Computed values

compound; method; remark; static relative permittivity
melt-quenched amorphous Si0.671N0.329:H (15 at.% H, density 2.643 g/cm³); r2SCAN; a learned potential made the glass; 12.830